Computed values

At the rev-vdW-DF2 level, MoO$_{2}$Cl$_{2}$ on clean TiN(100) (coverage 0.86 per nm², intact) (remark: the same calculation in r2SCAN+rVV10 missed its lab check) shows an E$_{ads}$ (negative for stable adsorption) of -4.16 eV.

At the rev-vdW-DF2 level, Mo(CO)₄(a) → Mo(CO)₃(a) + CO(a) on the molybdenum (111) surface (remark: this method puts whole depositions too far uphill) shows a reaction energy with each species adsorbed separately of -0.21 eV.

According to rev-vdW-DF2//r2SCAN+rVV10, the reaction Al* + F* + HI(g) → AlI* + HF(g) at a top Al atom (originally bonded to 5 F) on α-AlF$_{3}$(01$\bar{1}$2), five-coordinated site (1.92 nm² cell) (remark: not checked against measurements; a state may be metastable) has a ΔE$_{uptake}$ of the ligand of 1.00 eV.

According to HISS, an O vacancy in the near-interface region of amorphous HfO$_{2}$ on a single WS$_{2}$ layer (1.1 Å into the amorphous HfO2 from interface 1, at a site bonded to 2 Hf, Fermi level at the VBM of monolayer WS2, against O2 molecules) (remark: one site in one model; not checked against measurements) has a formation energy for a defect charge of +1 of 3.40 eV.